PET-OMAD-S (machine-learned potential) gives TiRuTe (F-43m) a shear modulus (Hill average) of 26.87 GPa, a Young's modulus (Hill average) of 75.16 GPa, an elastic constant C11 of 168.3 GPa, an elastic constant C12 of 101.1 GPa, an elastic constant C44 of 23.14 GPa and a Poisson's ratio (Hill average) of 0.399. r2SCAN gives TiTa2W (Immm) a density of states within about 0.4 eV of the Fermi level of 1.094 states/eV per atom and a highest zone-centre vibration of the computed cell of 239.9 cm⁻¹. PBEsol predicts that Ga2Al4N3As3 (Cm) (-0.8% uniaxial strain along [100]) has a density of states within about 0.4 eV of the Fermi level of 0.079 states/eV per atom, an energy relative to the unstrained cell of 0.321 meV/atom and a uniaxial stress, positive in tension of -0.846 GPa. PBEsol predicts that SrBrCl (F4̄3m) has a volume of 30 Å³/atom.